Simulation summary

## Y4InCu3 (Im-3m)
DFT (r2SCAN) results
vt (polycrystal): 2.545 km s⁻¹
ΘD (elastic): 298.1 K